Computed values

Calculations on a surface Si atom (bonded to 3 Si, and to C of the adsorbate; 1.5 Å below the adsorbate-free surface's top heavy atom) beside reacted GaEt3 (split into C4H10FGa (with F from the slab, with no bond to the surface) and C2H5 (on Si)) on Si(100)-(2×1):F with F–Si–Si–F dimers (adsorbed at a surface density of 0.85 × 10¹⁴ per cm²) with HSE06 ΔSCF on r2SCAN+rVV10 geometries (remark: its lab check passed, but had no case like this; other products may be lower) yield a Si 2p3/2 core-electron binding energy (CEBE) from the adsorbate-free substrate's vacuum level on a scale anchored to one measured line of 105.81 eV and a silicon 2p3/2 core-electron binding energy shift (ΔCEBE) from the same level in the substrate of 0.09 eV.
With PBEsol ΔSCF on r2SCAN+rVV10 geometries, we obtain for a surface Si atom (bonded to Co, and to F and N of the adsorbate; 0.6 Å above the adsorbate-free surface's top heavy atom) beside reacted NF3 (split into N (on Co and Si) and 3 × F (on Si)) on bare CoSi2(111) slab whose topmost trilayer is Si–Co–Si (adsorbed at a surface density of 0.91 × 10¹⁴ per cm²) (remark: its lab check passed, but had no case like this; other products may be lower) a binding energy of the Si 2p3/2 photoemission line (zero at the Fermi level, calibrated using one measured line) of 100.44 eV and a silicon 2p3/2 core-electron binding energy shift (ΔCEBE) from the same level in the substrate of 0.87 eV.
With PBEsol ΔSCF on r2SCAN+rVV10 geometries, we obtain for a Si atom (in C6H18N3Si; bonded to 3 N, and to 3 Co of the surface) of reacted SiH(NMe2)3 (split into C6H18N3Si (on Co) and H (on Co)) on bare Co(0001) slab (adsorbed at a surface density of 1.19 × 10¹⁴ per cm²) (remark: its lab check passed, but had no case like this; other products may be lower) a binding energy of the Si 2p3/2 photoemission line (zero at the Fermi level, calibrated using one measured line) of 100.64 eV.
Calculations on a Si atom (bonded to 3 Ru of the surface) of reacted SiI4 (split into Si (on Ru) and 4 × I (on Ru)) on bare Ru(0001) slab (adsorbed at a surface density of 0.99 × 10¹⁴ per cm²) with r2SCAN ΔSCF on r2SCAN+rVV10 geometries (remark: its lab check passed, but had no case like this; other products may be lower) yield a binding energy of the Si 2p3/2 photoemission line (zero at the Fermi level, calibrated using one measured line) of 98.46 eV.
Calculations on a surface Si atom (bonded to 3 O, and to O of the adsorbate; 1.5 Å below the adsorbate-free surface's top heavy atom) beside reacted MeSO3H (split into CH3O3S (on Si) and H (on O)) on dried a-SiO2 with strained, exposed Si atoms and 1.4 free OH groups per nm² (adsorbed at a surface density of 0.69 × 10¹⁴ per cm²) with r2SCAN ΔSCF on r2SCAN+rVV10 geometries (remark: its lab check passed, but had no case like this; one small patch, and a learned potential made the glass; the surface is metastable, as it has a lower form; other products may be lower) yield a Si 2p3/2 core-electron binding energy (CEBE) from the adsorbate-free substrate's vacuum level on a scale anchored to one measured line of 109.36 eV, a silicon 2p3/2 core-electron binding energy shift (ΔCEBE) from the same level in the substrate of 0.55 eV, a Si 2p3/2 XPS shift due to initial-state effects, measured from the substrate's own peak of 0.53 eV and a final-state (screening) contribution to the Si 2p3/2 binding energy shift from the substrate line of 0.02 eV.
Calculations on a Si atom (in CH3Cl2Si; bonded to C and 2 Cl, and to Ir of the surface) of reacted SiMeCl3 (split into CH3Cl2Si (on Ir) and Cl (on Ir)) on bare Ir(111) (coverage 0.98 per nm²) with RPBE ΔSCF on r2SCAN+rVV10 geometries (remark: its lab check passed, but had no case like this; other products may be lower) yield a binding energy of the Si 2p3/2 photoemission line (zero at the Fermi level, calibrated using one measured line) of 100.69 eV.
With PBEsol ΔSCF on r2SCAN+rVV10 geometries, we obtain for a Si atom (in SiH; bonded to H, and to 3 Mo of the surface; one of 2 alike) of the adsorbed product of the step Si2H6 → SiH3* + SiH3* on bare Mo(110) slab (adsorbed at a surface density of 0.89 × 10¹⁴ per cm²) (remark: its lab check passed, but had no case like this; the product may have lower forms) a binding energy of the Si 2p3/2 photoemission line (zero at the Fermi level, calibrated using one measured line) of 99.85 eV.
With PBEsol ΔSCF on r2SCAN+rVV10 geometries, we obtain for a surface Si atom (bonded to 4 N; 2.8 Å below the surface's top heavy atom; one of 9 alike) of OH/NH-terminated β-Si3N4(0001) with 6.0 OH nm⁻² and 6.0 NH nm⁻² (remark: its lab check passed, but had no case like this; the surface is metastable, as it has a lower form) a Si 2p3/2 BE (vs. E_vac, one-point calibration to experiment) of 107.08 eV.
With PBEsol ΔSCF on r2SCAN+rVV10 geometries, we obtain for a Si atom (bonded to 3 C and Cl) of intact adsorbed SiMe3Cl on bare non-crystalline InGaZnO4 (adsorbed at a surface density of 0.86 × 10¹⁴ per cm²) (remark: its lab check passed, but had no case like this; one small patch, and a learned potential made the glass; at best metastable, as a reacted form is lower) a Si 2p3/2 core-electron binding energy (CEBE) from the adsorbate-free substrate's vacuum level on a scale anchored to one measured line of 107.35 eV.
With r2SCAN ΔSCF on r2SCAN+rVV10 geometries, we obtain for a surface Si atom (bonded to 4 Ni and Si, and to W of the adsorbate; 0.2 Å above the adsorbate-free surface's top heavy atom) beside reacted WOCl4 (split into Cl3OW (on Ni and Si) and Cl (on Si)) on bare NiSi(010), in the setting Pnma, whose b is the shortest axis (coverage 0.89 per nm²) (remark: its lab check passed, but had no case like this; the thin slab distorts; the surface is metastable, as it has a lower form; other products may be lower) a binding energy of the Si 2p3/2 photoemission line (zero at the Fermi level, calibrated using one measured line) of 98.74 eV, a silicon 2p3/2 core-electron binding energy shift (ΔCEBE) from the same level in the substrate of -0.83 eV, a Si 2p3/2 XPS shift due to initial-state effects, measured from the substrate's own peak of -0.82 eV and a final-state (screening) contribution to the Si 2p3/2 binding energy shift from the substrate line of -0.01 eV.
Calculations on a Si atom (in H9NSi3; bonded to 2 H and N, and to N of the surface) of reacted trisilylamine (rearranged) on bare, unpassivated (100) TiN (adsorbed at a surface density of 0.86 × 10¹⁴ per cm²) with PBEsol ΔSCF on r2SCAN+rVV10 geometries (remark: its lab check passed, but had no case like this; other products may be lower) yield a binding energy of the Si 2p3/2 photoemission line (zero at the Fermi level, calibrated using one measured line) of 101.69 eV.
With r2SCAN ΔSCF on r2SCAN+rVV10 geometries, we obtain for a Si atom (bonded to C and 3 Cl, and to O of the surface) of intact adsorbed Si(nPr)Cl3 on surface-hydroxylated m-HfO2(-111) (2.3 OH_t and 2.3 OH_br per nm²) (adsorbed at a surface density of 0.76 × 10¹⁴ per cm²) (remark: its lab check passed, but had no case like this; at best metastable, as a reacted form is lower) a Si 2p3/2 core-electron binding energy (CEBE) from the adsorbate-free substrate's vacuum level on a scale anchored to one measured line of 107.99 eV.
Calculations on a surface Si atom (bonded to 4 Ti and Si, and to Hf of the adsorbate; level with the adsorbate-free surface's top heavy atom; one of 2 alike) beside intact adsorbed Hf(NMe2)4 on TiSi2(001) (Strukturbericht C54, clean surface) (adsorbed at a surface density of 0.64 × 10¹⁴ per cm²) with r2SCAN ΔSCF on r2SCAN+rVV10 geometries (remark: its lab check passed, but had no case like this; the thin slab distorts; the surface is metastable, as it has a lower form) yield a binding energy of the Si 2p3/2 photoemission line (zero at the Fermi level, calibrated using one measured line) of 98.97 eV, a silicon 2p3/2 core-electron binding energy shift (ΔCEBE) from the same level in the substrate of -0.01 eV, a Si 2p3/2 XPS shift due to initial-state effects, measured from the substrate's own peak of 0.11 eV and a final-state (screening) contribution to the Si 2p3/2 binding energy shift from the substrate line of -0.12 eV.
Calculations on a Si atom (bonded to O and 3 C) of gaseous ethoxytrimethylsilane (SiMe3(OEt)) (free molecule) with r2SCAN ΔSCF on r2SCAN+rVV10 geometries yield a Si 2p3/2 BE (vs. E_vac, one-point calibration to experiment) of 106.24 eV, an E_B(Si 2p3/2) − E_B(Si 2p3/2 of Si bonded to 4 H in gas-phase SiH4) of -0.86 eV, a Si 2p3/2 initial-state shift vs. Si bound to 4 H in SiH4(g) of -0.37 eV and a Si 2p3/2 core-level shift minus its initial-state part, relative to Si bonded to 4 H in gas-phase SiH4 of -0.49 eV.
Calculations on a Si atom (in H3NSi3; bonded to H and N, and to 3 Rh of the surface; one of 3 alike) of reacted trisilylamine (split into H3NSi3 (on Rh) and 6 × H (on Rh)) on bare Rh(111) slab (adsorbed at a surface density of 1.01 × 10¹⁴ per cm²) with PBEsol ΔSCF on r2SCAN+rVV10 geometries (remark: its lab check passed, but had no case like this; other products may be lower) yield a binding energy of the Si 2p3/2 photoemission line (zero at the Fermi level, calibrated using one measured line) of 99.74 eV.
Calculations on a Si atom (bonded to 3 H, and to 2 Ni of the surface; one of 2 alike) of intact adsorbed Si2H6 on bare NiAl(110) (coverage 1.08 per nm²) with PBEsol ΔSCF on r2SCAN+rVV10 geometries (remark: its lab check passed, but had no case like this; partly dissociated, with a bond stretched by over 18%) yield a binding energy of the Si 2p3/2 photoemission line (zero at the Fermi level, calibrated using one measured line) of 99.93 eV.
With HSE06 ΔSCF on r2SCAN+rVV10 geometries, we obtain for a Si atom (bonded to 2 H and 2 Cl) of intact adsorbed SiH2Cl2 on bare, unpassivated (0001) surface of the α polymorph of Al2O3 (adsorbed at a surface density of 0.73 × 10¹⁴ per cm²) (remark: its lab check passed, but had no case like this; at best metastable, as a reacted form is lower) a Si 2p3/2 core-electron binding energy (CEBE) from the adsorbate-free substrate's vacuum level on a scale anchored to one measured line of 108.70 eV.